Simulation summary

Within DD-PBE0 on HSE06 geometries, interstitial Au in alpha-Al2O3 (R-3c) (charge 0, spin 1/2, about C1 symmetry, nucleus: O with 3 Al at 1.82 to 1.99 Å and 1 Au at 2.13 Å, 2.13 Å from the atom with the most spin) (remark: this charge is never the stable one) is found to have a ¹⁷O Fermi contact term of -114 MHz, a ¹⁷O anisotropic HFCC A_aniso (A∥ = A_iso + 2A_aniso) of -23.3 MHz, a ¹⁷O quadrupolar coupling constant CQ of 2.70 MHz and a spin-up minus spin-down electron count in the atom's Voronoi cell of 0.132 electrons. A Cu_i-Lu_Hf pair in m-hafnia (charge +1, spin 1/2, about C1 symmetry, nucleus: O with 1 Cu at 1.91 Å and 3 Hf at 2.13 to 2.19 Å, 1.91 Å from the atom with the most spin) was studied in r²SCAN on HSE06 geometries (remark: in a test radical the isotropic part was over 25% off the all-electron value), where its ¹⁷O Fermi contact term equals -36.8 MHz and its ¹⁷O anisotropic HFCC A_aniso (A∥ = A_iso + 2A_aniso) equals -18.7 MHz. Within PBEsol on HSE06 geometries, the Tc_Zr defect in monoclinic zirconium dioxide (charge +1, spin 1, about C1 symmetry, nucleus: O with 1 Tc at 2.00 Å and 2 Zr at 2.10 to 2.11 Å, 2.0 Å from the atom with the most spin) is found to have a ¹⁷O Fermi contact term of -2.08 MHz, a ¹⁷O anisotropic HFCC A_aniso (A∥ = A_iso + 2A_aniso) of -2.68 MHz, a ¹⁷O quadrupolar coupling constant CQ of -3.61 MHz and a spin-up minus spin-down electron count in the atom's Voronoi cell of 0.044 electrons. Within r²SCAN on HSE06 geometries, vanadium (V, which isn't a vacancy) on Ge's site in rutile GeO2 (P42/mnm) (charge -1, spin 1, about D2h symmetry, nucleus: O with 3 Ge at 1.86 to 1.93 Å, 3.46 Å from the atom with the most spin, mean of 4 alike) (remark: in a test radical the isotropic part was over 25% off the all-electron value) is found to have a ¹⁷O Fermi contact term of -2.52 MHz and a ¹⁷O anisotropic HFCC A_aniso (A∥ = A_iso + 2A_aniso) of -0.25 MHz. A V_Y-N_O pair in cubic yttria (Ia-3, No. 206) (charge +1, spin 1/2, on the Y site with 6 O at a mean 2.28 Å, about C1 symmetry, nucleus: O with 4 Y at 2.27 to 2.33 Å, 3.84 Å from the atom with the most spin, mean of 2 alike) was studied in PBEsol on HSE06 geometries, where its ¹⁷O Fermi contact term equals -1.90 MHz, its ¹⁷O anisotropic HFCC A_aniso (A∥ = A_iso + 2A_aniso) equals -1.45 MHz, its ¹⁷O quadrupolar coupling constant CQ equals -0.79 MHz and its spin-up minus spin-down electron count in the atom's Voronoi cell equals 0.010 electrons. A V_O-Ti_Mg pair in rocksalt magnesium oxide (charge +1, spin 1/2, about C2v symmetry, nucleus: O with 6 Mg at 2.09 to 2.11 Å, 4.67 Å from the atom with the most spin, mean of 2 alike) was studied in HSE06, where its ¹⁷O Fermi contact term equals 2.37 MHz, its ¹⁷O anisotropic HFCC A_aniso (A∥ = A_iso + 2A_aniso) equals 0.20 MHz, its ¹⁷O quadrupolar coupling constant CQ equals -0.28 MHz, its EFG asymmetry (Vxx − Vyy)/Vzz equals 0.42, its spin-up minus spin-down electron count in the atom's Voronoi cell equals -0.002 electrons and its spin-up minus spin-down p occupation in the atom's PAW sphere equals -0.001 electrons. Within PBEsol on HSE06 geometries, the S_O defect in monoclinic gallium(III) oxide (charge +1, spin 1/2, on the O site with 3 Ga at a mean 1.91 Å, about C1 symmetry, nucleus: O with 3 Ga at 1.87 to 2.06 Å, 2.54 Å from the atom with the most spin) (remark: this charge is never the stable one) is found to have a ¹⁷O Fermi contact term of -53.9 MHz, a ¹⁷O anisotropic HFCC A_aniso (A∥ = A_iso + 2A_aniso) of -38.8 MHz, a ¹⁷O quadrupolar coupling constant CQ of 3.52 MHz and a spin-up minus spin-down electron count in the atom's Voronoi cell of 0.249 electrons. A F_O-Al_Hf pair in HZO (Pc, No. 7) (polar orthorhombic phase, Hf and Zr in alternate (001) planes, charge +1, spin 1/2, on the O site with 2 Hf and 1 Zr at a mean 2.11 Å, about C1 symmetry, nucleus: O with 2 Hf at 2.01 to 2.20 Å and 1 Zr at 2.16 Å, 2.72 Å from the atom with the most spin) was studied in DD-PBE0 on HSE06 geometries (remark: a lower, rearranged state exists), where its ¹⁷O Fermi contact term equals -5.20 MHz, its ¹⁷O anisotropic HFCC A_aniso (A∥ = A_iso + 2A_aniso) equals -6.23 MHz, its ¹⁷O quadrupolar coupling constant CQ equals 1.68 MHz and its spin-up minus spin-down electron count in the atom's Voronoi cell equals 0.034 electrons. The Pd_Ti defect in rutile titanium dioxide (P4_2/mnm, No. 136) (charge -1, spin 1/2, about D2h symmetry, nucleus: O with 2 Ti at 1.86 to 1.87 Å and 1 Pd at 2.11 Å, 2.11 Å from the atom with the most spin, mean of 2 alike) was studied in HSE06, where its ¹⁷O Fermi contact term equals -94.7 MHz, its ¹⁷O anisotropic HFCC A_aniso (A∥ = A_iso + 2A_aniso) equals -10.0 MHz, its ¹⁷O quadrupolar coupling constant CQ equals -3.21 MHz, its EFG asymmetry (Vxx − Vyy)/Vzz equals 0.37, its spin-up minus spin-down electron count in the atom's Voronoi cell equals 0.075 electrons and its s-orbital spin population in the atom's PAW sphere equals 0.011 electrons. Within r²SCAN on HSE06 geometries, the Ir_Si defect in quartz (silica) (P3_221, No. 154) (charge -2, spin 1/2, about C1 symmetry, nucleus: O with 2 Si at 1.59 to 1.64 Å, 4.35 Å from the atom with the most spin) (remark: in a test radical the isotropic part was over 25% off the all-electron value) is found to have a ¹⁷O Fermi contact term of -3.10 MHz and a ¹⁷O anisotropic HFCC A_aniso (A∥ = A_iso + 2A_aniso) of -0.59 MHz. Within HSE06, the Ag_Ti defect in tetragonal STO (I4/mcm, No. 140) (charge -2, spin 1/2, about Ci symmetry, nucleus: O with 1 Ti at 1.80 Å, 1 Ag at 2.15 Å and 3 Sr at 2.53 to 2.98 Å, 2.15 Å from the atom with the most spin, mean of 2 alike) (remark: some of the distortion may be the host's own) is found to have a ¹⁷O Fermi contact term of -44.7 MHz, a ¹⁷O anisotropic HFCC A_aniso (A∥ = A_iso + 2A_aniso) of -11.0 MHz, a ¹⁷O quadrupolar coupling constant CQ of -1.87 MHz, an EFG asymmetry (Vxx − Vyy)/Vzz of 0.17, a spin-up minus spin-down electron count in the atom's Voronoi cell of 0.063 electrons and a s-orbital spin population in the atom's PAW sphere of 0.006 electrons.